[DFT-r2SCAN] TaNbV3Mn (R3m), +2% biaxial strain in the (0001) plane: mean density of states in a window of roughly ±0.2 eV centred on EF = 0.441 states/eV per atom
[DFT (LDA)] NbBiSe4 (P-6m2): mean density of states in a window of roughly ±0.2 eV centred on EF = 0.825 states/eV per atom